Computed values

formula; symmetry; case; theory; nearest-neighbor distance averaged over all atoms [Å]; minimum distance between any two atoms [Å]
(100) KAuCl2 surface; No. 12; film thickness 4.1 Å; PBEsol; 2.462; 2.253